First-principles data

Q: What does HSE give for Al2VAsO8 (space group F-43m)?
A: The volume is 10.6 Å³/atom.

Q: What does GGA-PBEsol give for cotunnite HfO2 (space group Pnma) (+2.4% biaxial strain in the (001) plane, other dimensions held)?
A: The static dielectric constant is 36.0.
Experimentally, unstrained HfO2 (phase not stated) has a static permittivity of 25 (bulk value).

Q: What does r²SCAN+rVV10 give for Ag5InO4 (space group P2/m)?
A: The volume is 13.6 Å³/atom.

Q: What does HSE give for Ba2ZrHfO6 (space group Fm-3m)?
A: The calculated band gap is 4.92 eV.

Task: estimate the MACE-MPA-0 (machine-learned potential) result for Ni4InSb (space group C2/m).
Answer: lowest optical phonon at the zone centre (negative if imaginary) -46.00 cm⁻¹

Q: What does r²SCAN give for La2AlSn (space group Amm2)?
A: The lowest optical phonon at the zone centre (negative if imaginary) is 86.47 cm⁻¹.

Task: estimate the GGA-PBEsol result for K3AlGa2Sb3H3 (space group Cm) (remark: doubtful).
Answer: hole mass (harmonic mean over directions) 0.178 m_e

Task: estimate the DFT-LDA result for Nb3Sc2Zn (space group P4/mmm) (fixed Zr3Sc2Zn cell).
Answer: density of states within about 0.2 eV of the Fermi level 1.152 states/eV per atom

Task: estimate the DFT-LDA result for In3Al3P5Sb (space group P3m1).
Answer: formation energy -0.31 eV/atom

Q: What does MACE-MPA-0 (machine-learned potential) give for GeSnO3 (space group R-3c) (remark: without LO-TO splitting)?
A: The highest zone-center phonon frequency is 672 cm-1.

Task: estimate the DFT-LDA result for C11b Cr2Al (space group I4/mmm) (uniaxial strain ∥ [100]: +1%).
Answer: lowest optical phonon at the zone centre (negative if imaginary) 231.9 cm⁻¹

Task: estimate the r²SCAN result for Cu2In (space group R3m).
Answer: formation energy 0.22 eV/atom
As measured, Cu2In (η, P63/mmc) has a formation enthalpy of -24 kJ/mol.

Task: estimate the r²SCAN+D4 result for InGaTe2 (space group R3m) (remark: doubtful: it includes the strain energy of another functional's geometry).
Answer: formation energy -0.42 eV/atom

Task: estimate the r²SCAN result for Fr2NbSeI4Cl (space group I4mm).
Answer: formation energy -1.37 eV/atom

Q: What does r²SCAN+rVV10 give for ZrSnSe2Te2 (space group P3m1)?
A: The volume is 28.9 Å³/atom.

Task: estimate the r²SCAN result for SrInO6I (space group P312).
Answer: static dielectric constant 8.8

Task: estimate the BLYP+D3(BJ) result for SrCaO4 (space group P2/c).
Answer: bulk modulus 83 GPa

Q: What does DFT-LDA give for MgScZnPt (space group P4mm)?
A: The volume is 16.5 Å³/atom.

Q: What does DFT-LDA give for SrO (space group P4/nmm)?
A: The highest zone-centre vibration of the computed cell is 432.2 cm⁻¹.

Task: estimate the B3LYP+SOC result for BeGa2Te3Se (space group P1).
Answer: bulk modulus 35 GPa

Q: What does GGA-PBEsol give for Sr3V2O8 (space group R-3m)?
A: The highest zone-centre vibration of the computed cell is 888.8 cm⁻¹.

Task: estimate the MACE-MPA-0 (machine-learned potential) result for CdP2 (space group P6_3/mmc) (remark: doubtful: it relaxed to a cell whose proportions differ from the given one's by over 8%).
Answer: lowest optical phonon at the zone centre (negative if imaginary) 17.40 cm⁻¹

Q: What does HSE give for NbRu2Pt (space group P4/mmm) (+1.12% shear strain between [100] and [001])?
A: The density of states within about 0.2 eV of the Fermi level is 0.465 states/eV per atom, the mean Fermi velocity is 6.520 10⁵ m/s, the energy relative to the unstrained cell is 1.330 meV/atom and the shear stress is 2.667 GPa.

Q: What does r²SCAN-L give for Ti2HfMoC4 (space group P2/m) (fixed Ti2WMoC4 cell)?
A: The density of states within about 0.2 eV of the Fermi level is 0.355 states/eV per atom.

Task: estimate the GGA-PBEsol result for RhPt5 (space group Cmmm) (+1.5% equibiaxial strain in (010)).
Answer: volume 14.9 Å³/atom

Task: estimate the vdW-DF-cx result for V8NiPd2Pt (space group C2/m).
Answer: density of states within about 0.4 eV of the Fermi level 1.049 states/eV per atom

Task: estimate the HSE result for Ba4Cu2Sb3P (space group Cm).
Answer: calculated band gap 0.00 eV

Q: What does GGA-PBEsol give for RuAl7 (space group Pmmm)?
A: The elastic Debye temperature is 470.9 K.

Task: estimate the r²SCAN+D3(BJ)-ATM result for Ca2SnO4 (space group Pbam).
Answer: static dielectric constant 11.4

Task: estimate the r²SCAN result for VRh2 (space group Cmcm).
Answer: formation energy -0.36 eV/atom

Q: What does SevenNet-0 (machine-learned potential) give for SrLaAg2Ga2 (space group P-3m1)?
A: The volume is 25.7 Å³/atom.

Task: estimate the OFR2 result for AlB2P3 (space group P3m1).
Answer: volume 14.4 Å³/atom